DFT-HSE06 predicts that Au2 Ca3 In8 Ir2 Sr1 (#8) has a mean atomic volume of 23.7 Å^3/atom.
AM05 predicts that Bi1 Cs1 H1 In1 (#156) has a mean atomic volume of 33.6 Å^3/atom.
DFT (LDA) gives Li6AsBi (Amm2) a mean atomic volume of 17.5 Å^3/atom.
DFT-PBEsol predicts that As2 Ga1 In5 N3 P1 (#8) has a mean atomic volume of 20.0 Å^3/atom.
BEEF-vdW predicts that Al4 As1 Cu2 P1 Se4 (#21) has a mean atomic volume of 22.5 Å^3/atom.
PET-OMat-S (machine-learned potential) predicts that TaGe (F-43m) has a mean atomic volume of 24.9 Å^3/atom.
SevenNet-l3i5 (machine-learned potential) gives Co1 Fe2 Mn2 (#160) a mean atomic volume of 10.8 Å^3/atom.
MACE-MPA-0 (machine-learned potential) gives Ta2NbW2Mo (I4mm) a mean atomic volume of 17.0 Å^3/atom.